DFT results

Within DSH, rhombohedral AuRbH2 [No. 166] is found to have a calculated band gap of 5.70 eV.
Within CAM-B3LYP, trigonal InCdMoF6 [No. 149] is found to have a calculated band gap of 6.22 eV.
orthorhombic CdBeSeTe [No. 25] (+1% uniaxial strain along [001]) was studied in LDA+SOC, where its calculated band gap equals 0.66 eV.
Within HSE06, cubic Pt4ZrMg3 [No. 229] is found to have a calculated band gap of 0.00 eV.
orthorhombic strontium carbonate [No. 40] was studied in DD-r2SCANH, where its calculated band gap equals 8.50 eV.
tetragonal CdCaK2Sb2 [No. 115] (-1.2% uniaxial strain along [100]) was studied in DD-r2SCANH, where its calculated band gap equals 1.65 eV.
hexagonal CuLa3SiSe7 [No. 173] was studied in vdW-DF3-opt1, where its calculated band gap equals 1.44 eV.
Within HSE06, InSiCN [P3m1] is found to have a calculated band gap of 2.65 eV.
orthorhombic Zn6PtCu3Mg2 [No. 44] was studied in r2SCAN, where its calculated band gap equals 0.00 eV.
Within HSE06, LaIrGe2Sn [I4mm] is found to have a calculated band gap of 0.00 eV.
trigonal Zr3MoSTe7 [No. 156] was studied in HSE06, where its calculated band gap equals 0.00 eV.
Within r2SCAN+rVV10, SrInSnH [P3m1] is found to have a calculated band gap of 0.65 eV.
Ti2GeAsTe2 [P-4m2] (on the lattice of Ti2SiAsTe2) was studied in HSE06+D3(BJ), where its calculated band gap equals 0.00 eV.
orthorhombic Sn2AgNi2Pd [No. 65] (+0.8% biaxial strain in the (100) plane) was studied in r2SCAN, where its calculated band gap equals 0.00 eV.
Within HSE06, Ge3SeTe2 [Immm] is found to have a calculated band gap of 0.41 eV.
Within WC, rhombohedral IrAuS2 [No. 166] is found to have a calculated band gap of 0.93 eV.
Nb3Pd [Pm-3n] was studied in HSE12s+SOC, where its calculated band gap equals 0.00 eV.
hexagonal CuLiS [No. 194] was studied in vdW-DF-cx, where its calculated band gap equals 1.14 eV. In the lab, CuLiS (phase not stated) shows an optical gap of 2.0 eV (indirect transition assumed, sputtered film, optical transmission and reflection).
CsLaTe2 [R3m] (+2.4% uniaxial strain along [11-20]) was studied in SCAN, where its calculated band gap equals 2.05 eV.
Within PBEsol+DMFT, cubic Cu7Rh [No. 225] is found to have a calculated band gap of 0.00 eV.
Within PBEsol, monoclinic Ga2AlAsO7 [No. 8] is found to have a calculated band gap of 3.00 eV.
tetragonal silver aluminum telluride [No. 115] (on the lattice of AgGaTe2) was studied in HSE06, where its calculated band gap equals 1.42 eV. Measurements on unstrained AgAlTe2 (chalcopyrite, I-42d) find a band gap of 2.27 eV (direct).
rhombohedral VGa3O7 [No. 160] (+2% biaxial strain in the (11-20) plane, other dimensions held) was studied in r2SCAN, where its calculated band gap equals 3.67 eV.
Within PBEsol, NbVPt8 [Cmmm] is found to have a calculated band gap of 0.00 eV.
Within PBEsol, rhombohedral BiScCd2O6 [No. 146] is found to have a calculated band gap of 1.09 eV.
orthorhombic PdMoGeSi [No. 31] was studied in HSE06, where its calculated band gap equals 0.00 eV.
chalcopyrite lithium thioindate [No. 122] was studied in HISS, where its calculated band gap equals 3.76 eV. As measured, LiInS2 (Pna21) has a band gap of 3.57 eV (298 K).
Within AM05, tetragonal CdAgAsS4 [No. 82] is found to have a calculated band gap of 1.35 eV.
Within r2SCAN+D3(BJ), InAlSe3 [C2/m] (at 3 GPa) is found to have a calculated band gap of 0.92 eV.
orthorhombic ordered Al2Ge0.5Si0.5O5 [No. 38] was studied in PBEsol, where its calculated band gap equals 4.37 eV.
tetragonal GaZr3Hf2 [No. 123] was studied in HSE06, where its calculated band gap equals 0.00 eV.
Within OFR2, cubic BiSnIn [No. 216] (on the lattice of AgSnBi) is found to have a calculated band gap of 0.00 eV.